| compound | case | theory | remark | result |
|---|---|---|---|---|
| amorphous In-Ga-Zn oxide (In:Ga:Zn = 5:1:6) | O atom (bonded to 1 In and 3 Zn; 3.02 Å from the defect) at an O vacancy holding one H (charge -1; as H on metal; the missing O was bonded to 4 In; nearest metals In at 1.7 Å, In at 2.2 Å, In at 2.3 Å, In at 2.6 Å and In at 3.7 Å) | LAK on r²SCAN geometries | such values missed their lab check; a learned potential made the glass; it may ionize in a larger cell; metals trap two of the electrons, and in HSE06 such forms are almost never as stable as charge +1; the sign means little, as η is near 1 | ¹⁷O quadrupole coupling constant (C_Q) -1.28 MHz |
| adsorption layer of CH3O on the (210) facet of HfSi (silicon termination, cell edges b < c < a) | A = 1.07 nm² | r²SCAN+rVV10//rev-vdW-DF2 | not checked against measurements; the surface itself rearranges; at best metastable in rev-vdW-DF2 | mean formation energy per adsorbate at 10.3 per nm², referenced to CH4(g), H2O(g) and H2(g) 0.27 eV |